Formula & Symmetry & Functional & Calculated E_g [eV] \\
\hline
LuCsO2 & #152 & r2SCAN & 3.51 \\
GaCa2SbO6 & #14 & DD-r2SCANH with spin-orbit coupling & 5.51 \\
GeSiO4 & P-421m & HSE06 & 5.31 \\
Mg5SiSb2 & #166 & HSE06 & 0.64 \\